DFT results

DFT (r2SCAN) predicts that a dilute Mn solute in CaGa4 (space group C2/m) (remark: it replaces Ga) has a heat of solution at saturation of 0.17 eV, a change of volume of -2.4 Å³ per solute atom and a solute moment of 3.8 μB.